Q: What does HSE06 hybrid DFT give for MnP2O7 (P21)?
A: The calculated VBM–CBM gap is 3.26 eV.

Q: What does r2SCAN meta-GGA give for LiEu2Al(CN2)4 (C2/c)?
A: The DOS effective mass md* of the conduction band is 0.75 m_e, the effective DOS Nc (T = 300 K) is 1.6e+19 cm⁻³, the E(next same-spin CB) − E(lowest CB) is 0.74 eV, the separation between Ec↑ and Ec↓ is 0.30 eV, the hole effective mass is 48 m_e and the effective hole mass for density of states calculations is 20 m_e.

Q: What does r2SCAN meta-GGA give for intermetallic Sc4NiZn3 (P4/mmm)?
A: The average interband ε₂ between 800 and 2500 nm is 16.

Task: estimate the r2SCAN meta-GGA result for intermetallic Ta2Nb6Mo (P-1).
Answer: absorptive part of the interband relative permittivity at 0.5 eV 77, absorptive part of the interband relative permittivity at 0.75 eV 23, absorptive part of the interband relative permittivity at 1 eV 13, absorptive part of the interband relative permittivity at 1.25 eV 13, absorptive part of the interband relative permittivity at 1.5 eV 15 and absorptive part of the interband relative permittivity at 2 eV 19

Q: What does r2SCAN meta-GGA give for Ir5Sn7 (I4mm)?
A: The minimum iridium–tin bond distance d_min is 2.60 Å.

Task: estimate the r2SCAN meta-GGA result for intermetallic CaMgIn (Pnma).
Answer: indium 5s occupation number per atom 1.6, mean energy of the filled indium 5s states measured from the Fermi level -5.48 eV, indium 5p occupation number per atom 3.6 and mean energy of the filled indium 5p states measured from the Fermi level -1.49 eV

Task: estimate the r2SCAN meta-GGA result for Hf2Fe3Ir (P63/mmc).
Answer: magnetization M 0.00 μB per atom

Task: estimate the r2SCAN meta-GGA result for intermetallic MnCo3 (I4/mmm).
Answer: absorptive part of the interband relative permittivity at 3 eV 14 and absorptive part of the interband relative permittivity at 5 eV 6.8